According to r²SCAN, pyrochlore Ca2Ru2O7 has a one-dimensional rms displacement of Ca atoms at 0 K of 0.051 angstrom, a one-dimensional rms displacement of Ru atoms at 0 K of 0.030 angstrom and a one-dimensional rms displacement of O atoms at 0 K of 0.056 angstrom.
At the r²SCAN level, aluminum antimonate [Cmmm] shows a one-dimensional rms displacement of Al atoms at 0 K of 0.042 angstrom, a one-dimensional rms displacement of Sb atoms at 0 K of 0.027 angstrom and a one-dimensional rms displacement of O atoms at 0 K of 0.050 angstrom.